Computed values

argutite (germanium oxide), (Si_Ge–V_O) defect complex, charge +1, spin 1/2, about C2v symmetry, nucleus: O with 1 Si at 1.76 Å and 2 Ge at 1.91 to 1.98 Å, 3.37 Å from the atom with the most spin, mean of 4 alike by HSE06 (remark: this charge is never the stable one) => ¹⁷O HFC principal value A_ii (lowest in magnitude) -5.34 MHz, intermediate-magnitude principal value of the ¹⁷O hyperfine tensor -5.35 MHz, largest-magnitude principal value of the ¹⁷O hyperfine tensor -9.53 MHz, A_iso^core(¹⁷O) 0.87 MHz
tetragonal strontium titanium oxide, (Mg_Ti–H_i) defect complex, charge 0, spin 1/2, about C1 symmetry, nucleus: O with 2 Ti at 1.92 to 2.05 Å and 2 Sr at 2.66 to 2.69 Å, 2.55 Å from the atom with the most spin by HSE06 (remark: this charge is never the stable one; some of the distortion may be the host's own) => ¹⁷O HFC principal value A_ii (lowest in magnitude) 1.62 MHz, intermediate-magnitude principal value of the ¹⁷O hyperfine tensor 2.14 MHz, largest-magnitude principal value of the ¹⁷O hyperfine tensor -67.7 MHz, A_iso^core(¹⁷O) 20.3 MHz
monoclinic zirconium oxide in P2_1/c, No. 14, (Ta_Zr–H_i) defect complex, charge -1, spin 1/2, about C1 symmetry, nucleus: O with 2 Zr at 2.03 to 2.16 Å and 1 Ta at 2.07 Å, 2.07 Å from the atom with the most spin by HSE06 => ¹⁷O HFC principal value A_ii (lowest in magnitude) 0.93 MHz, intermediate-magnitude principal value of the ¹⁷O hyperfine tensor 7.90 MHz, largest-magnitude principal value of the ¹⁷O hyperfine tensor 8.85 MHz, A_iso^core(¹⁷O) -0.10 MHz
alpha-Al2O3 in R-3c, Ca on Al's site next to F on O's site, charge -1, spin 1/2, about C1 symmetry, nucleus: O with 4 Al at 1.86 to 1.99 Å, 1.88 Å from the atom with the most spin by HSE06 (remark: this charge is never the stable one) => ¹⁷O HFC principal value A_ii (lowest in magnitude) -93.6 MHz, intermediate-magnitude principal value of the ¹⁷O hyperfine tensor -93.8 MHz, largest-magnitude principal value of the ¹⁷O hyperfine tensor -112 MHz, A_iso^core(¹⁷O) 2.99 MHz